DFT results

revPBE gives Cd$_6$S$_3$Te$_2$Se [P31m, No. 157] an effective mass of electrons of 0.08 m₀.